Simulation summary

r2SCAN+rVV10 run on InLiO in P4/mmm finished: mean atomic volume = 13.2 Å^3/atom
WC run on Cd3Sn3SSe5 in P3m1 finished: calculated electronic band gap = 0.52 eV
PBE run on Hf3ZrO8 in P-42m, (001)-plane biaxial strain: -1% finished: energy difference ΔE with respect to the unstrained lattice = 4.002 meV atom⁻¹, avg. in-plane stress (+ = tension) = -5.779 GPa
LDA run on WMoSi4 in C2/m, +3% shear strain between [001] and [010] finished: calculated electronic band gap = 0.00 eV